With HSE06+BSE, we obtain for monoclinic Ba3MoO6 (space group C2/m) a lowest direct exciton binding energy of 1.266 eV and a lowest optically allowed excitonic transition energy of 2.920 eV.

Calculations on hexagonal KYO2 (space group P63/mmc) with HSE06+BSE yield a lowest direct exciton binding energy of 0.854 eV, a lowest optically allowed excitonic transition energy of 5.100 eV and a refractive index at 589 nm including excitonic effects of 1.946.

With HSE06+BSE, we obtain for trigonal Y2CN2O2 (space group P-3m1) (+3% biaxial strain in the (0001) plane, other dimensions held) a lowest direct exciton binding energy of 0.709 eV and a refractive index at 589 nm including excitonic effects of 2.046.

With HSE06+BSE, we obtain for monoclinic SiO2 (space group Cc) a lowest direct exciton binding energy of 1.443 eV and a refractive index at 589 nm including excitonic effects of 1.522. Experimentally, it has a refractive index of 1.47 (tridymite, at 589 nm, average over directions). Experimentally, SiO2 (α-quartz, P3121) has an exciton binding energy of 0.6 eV (single crystal, approximate, absorption edge minus first exciton peak).

Calculations on tetragonal SrHfO3 (space group I4/mcm) (-0.75% biaxial strain in the (110) plane) with HSE06+BSE yield a lowest direct exciton binding energy of 0.556 eV and a refractive index at 589 nm including excitonic effects of 2.132.

Calculations on SrCa2F6 (space group P-31m) with HSE06+BSE yield a lowest direct exciton binding energy of 1.589 eV, a lowest optically allowed excitonic transition energy of 7.228 eV and a refractive index at 589 nm including excitonic effects of 1.488.

Calculations on calcite CaCO3 (space group R-3c) (+2.25% biaxial strain in the (10-10) plane) with G0W0+BSE yield a lowest direct exciton binding energy of 3.095 eV, a lowest optically allowed excitonic transition energy of 7.137 eV and a refractive index at 589 nm including excitonic effects of 1.641. As measured, unstrained CaCO3 (R-3c) has a refractive index of 1.63 (average, white pigment).

With HSE06+BSE, we obtain for rhombohedral SrCO3 (space group R32) a lowest direct exciton binding energy of 2.733 eV, a lowest optically allowed excitonic transition energy of 5.503 eV and a refractive index at 589 nm including excitonic effects of 1.706. Experiment gives SrCO3 (Pnma) a refractive index of 1.61 (at 589 nm).